Simulation summary

FeCo2AlC (space group P4/mmm), -1% biaxial strain in the (100) plane by MACE-MPA-0 (machine-learned potential) → energy relative to the unstrained cell 2.994 meV/atom, mean in-plane stress, positive in tension -4.754 GPa
AgZnInSe3 (space group Cm), on the lattice of AgCdInSe3 by evGW0@r²SCAN → calculated smallest direct gap 0.642 eV
GaHf2Sb3 (space group #115), at 4.5 GPa by HISS → density of states within about 0.2 eV of the Fermi level 0.253 states/eV per atom
fluorite-type SrCl2 (space group #225) by DFT-PBEsol → lattice constant a 6.906 Å, density 3.196 g/cm³, mean distance to the nearest neighbour 2.990 Å, mean distance from Sr to its 8 nearest neighbours 2.990 Å; vs experiment: a = 6.98 Å (C1 (fluorite or antifluorite type)), density = 3.094 g/cm³
Cd2AgCuBa2S5 (space group #8) by r²SCAN+D4 → formation energy -1.3 eV per atom
Hf2N2O (space group #12) by DFT-r2SCAN → formation energy -2.4 eV per atom
CaF2 (space group Fm-3m), -2.25% uniaxial strain along [111] by GW (G0W0@r²SCAN) → calculated band gap 10.9 eV; vs experiment: unstrained CaF2 (Fm-3m): band gap = 12.1 eV
SrMg2Sn2 (space group I4/mmm), +1.2% uniaxial strain along [110] by rev-vdW-DF2 → density of states within about 0.2 eV of the Fermi level 0.375 states/eV per atom, energy relative to the unstrained cell 0.461 meV/atom, uniaxial stress, positive in tension 0.492 GPa
Sr3CaCl8 (space group I4/mmm) by DFT-HSE06 → calculated smallest direct gap 6.471 eV
TiCr3N4 (space group Pm-3m) by PBEsol+SOC (remark: not the ground state; doubtful: it includes the strain energy of another functional's geometry) → energy of mixing from TiN and CrN in the Fm-3m structure -42.08 meV/atom
InAl4P3Se3 (space group #25) by DFT-PBEsol (remark: without LO-TO splitting) → highest zone-center phonon 452 cm⁻¹
Pt5CdP (space group #123) by HSEsol → lowest optical phonon at the zone centre (negative if imaginary) 62.20 cm⁻¹